crystal; space group; case; functional; CBM depth below vacuum [eV]
cubic cesium germanium bromide; Pm-3m; (221) surface, terminated by half a plane of GeBr2, with CsBr beneath, from the bulk band edges; r2SCAN+rVV10; 3.66
glycine silver nitrate; P21/c; (010) surface, terminated by 2 O, with H beneath, from the bulk band edges; hybrid DFT (HSE06); 2.80